Simulation summary

hybrid DFT (HSE06) gives a dangling bond on a Ge atom back-bonded to two Ge and one Si, near the interface between SiO2 and unstrained Si0.25Ge0.75(001) (in the Si0.25Ge0.75, 0.5 Å away from interface 2) (remark: one site in one model; one charge is only metastable; this method failed its lab check on Si and SiC) an ε(+1/0) − E_VBM, Si0.25Ge0.75 of -0.40 eV.